Simulation summary

formula  case  functional  remark  nearest-neighbour distance from the molecule's Al to surface N [angstrom]  nearest-neighbour distance from the molecule's H to surface Ti [angstrom]  maximum relative elongation of the molecule's Al–N bonds on adsorption [%]  sum of the Bader net atomic charges over the adsorbed molecule [e]
bare TiN(100)  trihydrido(trimethylamine)aluminium adsorbed, 1.16 nm² cell  r2SCAN+rVV10  its electronic state is in doubt  1.99  1.93  5  0.13